Simulation summary

In the lab, TiO2 (phase not stated) shows a thermal conductivity of 3.4 W/(m K) (ceramic, commercial substrate). Within Boltzmann equation in PET-MAD, on a structure that the potential relaxed and DFT didn't, TiO2 [No. 62] (temperature: 300) is found to have an orientationally averaged κ_ph at T = 300 K from the BTE with MLIP force constants of 6.03 W m-1 K-1, a κ_L along the highest-κ_L direction (BTE, MLIP, 300 K) of 9.47 W m-1 K-1, a phonon thermal conductivity κ_ph in the direction where it is lowest, from the Boltzmann equation with an ML potential at 300 K of 4.21 W m-1 K-1, a lattice thermal conductivity anisotropy ratio κ_max/κ_min at 300 K (BTE, machine-learned potential) of 2.25, an isotopically pure mean κ_L at 300 K (MLIP, BTE) of 6.05 W m-1 K-1 and an average phonon linewidth-to-frequency ratio at 300 K from the Boltzmann transport equation with a machine-learned interatomic potential of 5.14 %.